InGaZnO4 in the amorphous state, O atom (bonded to 1 In, 1 Ga and 1 Zn; 3.31 Å from the defect) at an O vacancy holding two H (charge 0; as two H on metals; the missing O was bonded to 1 Ga and 2 Zn; nearest metals Zn at 1.5 Å, Zn at 2.7 Å, Zn at 2.8 Å, Zn at 3.5 Å and Ga at 3.5 Å) by r²SCAN (remark: not checked against measurements; a learned potential made the glass; the structure isn't a minimum in HSE06; includes a lasting rearrangement of the glass; with the core hole its sign may differ) → initial-state O 1s binding-energy shift (relative to its element's mean in the defect-free film) -0.01 eV, initial-state O 1s binding-energy shift (relative to the same atom without the defect) -0.03 eV